DFT results

| Compound | Space group | Theory | Computed band gap [eV] |
|---|---|---|---|
| CdAl4As4S | Imm2 | HSE06 | 2.36 |
| Al2BiSb | I-42d | HSE06 | 1.27 |